Co₂SrGeN(100) slab [Cmcm], slab thickness = 5.8 Å / r²SCAN / mean distance to the closest neighbouring atom 2.034 angstrom / film thickness (nucleus to nucleus) 4.021 angstrom / smallest interatomic separation 1.673 angstrom
Y2FeC2 [C2/m], (001) surface, 5.6 Å film / PBEsol / mean distance to the closest neighbouring atom 2.043 angstrom / film thickness (nucleus to nucleus) 4.894 angstrom / smallest interatomic separation 1.755 angstrom
InPdPtCa(110) slab [F4̄3m], slab thickness = 9.4 Å / r²SCAN / mean distance to the closest neighbouring atom 2.772 angstrom / film thickness (nucleus to nucleus) 8.565 angstrom / smallest interatomic separation 2.705 angstrom
CaB₂C₂(100) slab [I4/mcm], slab thickness = 5.3 Å / HSE06 / mean distance to the closest neighbouring atom 1.647 angstrom / film thickness (nucleus to nucleus) 4.245 angstrom / smallest interatomic separation 1.408 angstrom
SnMg₂SiP₄(100) slab [I4̄], slab thickness = 5.8 Å / HSE06 / mean distance to the closest neighbouring atom 2.356 angstrom / film thickness (nucleus to nucleus) 5.517 angstrom / smallest interatomic separation 2.232 angstrom
Ga₃PtRu₂(110) slab [P4/mmm], slab thickness = 8.6 Å / r²SCAN / mean distance to the closest neighbouring atom 2.553 angstrom / film thickness (nucleus to nucleus) 6.679 angstrom / smallest interatomic separation 2.485 angstrom
Fe3Co3Ni [I4mm], (110) surface, 5.2 Å film / r²SCAN / mean distance to the closest neighbouring atom 2.453 angstrom / film thickness (nucleus to nucleus) 3.584 angstrom / smallest interatomic separation 2.429 angstrom
ScAgGa [P63/mmc], (11-20) surface, 8.9 Å film / r²SCAN / mean distance to the closest neighbouring atom 2.694 angstrom / film thickness (nucleus to nucleus) 6.866 angstrom / smallest interatomic separation 2.533 angstrom
V2GeO6 [C2/m], (100) surface, 6.9 Å film / r²SCAN / mean distance to the closest neighbouring atom 1.827 angstrom / film thickness (nucleus to nucleus) 6.317 angstrom / smallest interatomic separation 1.808 angstrom
AlYC(110) slab [Cmcm], slab thickness = 9.7 Å / r²SCAN / mean distance to the closest neighbouring atom 2.127 angstrom / film thickness (nucleus to nucleus) 8.795 angstrom / smallest interatomic separation 1.959 angstrom
AgPd₄(001) slab [Immm], slab thickness = 13.8 Å / r²SCAN / mean distance to the closest neighbouring atom 2.719 angstrom / film thickness (nucleus to nucleus) 12.37 angstrom / smallest interatomic separation 2.698 angstrom
Co₂IrW, slab model of the (010) surface, film thickness ca. 9 Å, Miller–Bravais indices {10-10} in the hexagonal parent, Rh substitution at the outermost Ir positions / PBEsol / mean distance to the closest neighbouring atom 2.460 angstrom / thickness t measured between outermost atomic centres 7.302 angstrom / dNN between a substituted site and the rest of the film 2.519 angstrom
V₂Sc(110) slab [I4/mmm], slab thickness = 11.2 Å / r²SCAN / mean distance to the closest neighbouring atom 2.535 angstrom / film thickness (nucleus to nucleus) 9.461 angstrom / smallest interatomic separation 2.328 angstrom
BaPdO3 [C2/m], (110) surface, 9.7 Å film / HSE06 / mean distance to the closest neighbouring atom 2.130 angstrom / film thickness (nucleus to nucleus) 7.965 angstrom / smallest interatomic separation 1.984 angstrom
Zr₈NO₂(101̄0) slab [P3̄m1], slab thickness = 5.8 Å / r²SCAN / mean distance to the closest neighbouring atom 2.115 angstrom / film thickness (nucleus to nucleus) 4.081 angstrom / smallest interatomic separation 2.094 angstrom
Zr₆N₅O(010) slab [C2/m], slab thickness = 4.8 Å / r²SCAN / mean distance to the closest neighbouring atom 2.211 angstrom / film thickness (nucleus to nucleus) 3.093 angstrom / smallest interatomic separation 2.178 angstrom
VHfO₄(100) slab [C2/m], slab thickness = 6.0 Å / HSE06 / mean distance to the closest neighbouring atom 1.842 angstrom / film thickness (nucleus to nucleus) 4.371 angstrom / smallest interatomic separation 1.687 angstrom
AlMn(110) slab [Pm3̄m], slab thickness = 14.4 Å / r²SCAN / mean distance to the closest neighbouring atom 2.611 angstrom / film thickness (nucleus to nucleus) 13.30 angstrom / smallest interatomic separation 2.578 angstrom
Au₂Nb(112̄0) slab [P6/mmm], slab thickness = 6.9 Å / r²SCAN / mean distance to the closest neighbouring atom 2.743 angstrom / film thickness (nucleus to nucleus) 4.941 angstrom / smallest interatomic separation 2.743 angstrom
RbK4F5, (110) film, about 11 Å thick ({321} on the underlying cubic axes), with Na for the outermost K / PBEsol / mean distance to the closest neighbouring atom 2.438 angstrom / thickness t measured between outermost atomic centres 9.610 angstrom / dNN between a substituted site and the rest of the film 2.090 angstrom
In₂SeS(110) slab [Pmn2₁], slab thickness = 11.4 Å / HSE06 / mean distance to the closest neighbouring atom 2.536 angstrom / film thickness (nucleus to nucleus) 11.03 angstrom / smallest interatomic separation 2.458 angstrom
IrLi₄O₅(110) slab [I4/m], slab thickness = 9.4 Å / r²SCAN / mean distance to the closest neighbouring atom 1.933 angstrom / film thickness (nucleus to nucleus) 8.181 angstrom / smallest interatomic separation 1.894 angstrom
MoZrN(100) slab [P4/nmm], slab thickness = 11.2 Å / r²SCAN / mean distance to the closest neighbouring atom 2.172 angstrom / film thickness (nucleus to nucleus) 9.490 angstrom / smallest interatomic separation 2.049 angstrom
TiAlSiN(101̄0) slab [P6₃mc], slab thickness = 7.4 Å / r²SCAN (remark: doubtful: the cells may differ in a second way, such as a distortion that only some of them made, so their differences needn't come from the stated change) / mean distance to the closest neighbouring atom 2.076 angstrom / smallest interatomic separation 1.756 angstrom